Formula	Symmetry	Case	Method	Remark	Result
Pd7Ge	Fm-3m, no. 225	-	r²SCAN	-	lattice constant a 7.810 Å
AcHgO6I	P312, no. 149	I_i×, supercell size: 27 atoms, reference: pure elements	HSE06	doubtful: it includes the strain energy of another functional's geometry	defect formation enthalpy ΔH_f 3.9 eV